DFT results

H-covered 4H-SiC(11-20), neutral S atom on C's site, 1.07 nm² cell
functional: r²SCAN+rVV10
remark: the dopant has lost some of that site's bonds
Hirshfeld charge of the S atom (in the top atomic layer): 0.05 e
Hirshfeld charge of the S atom (in the top atomic layer, without that site's H): -0.10 e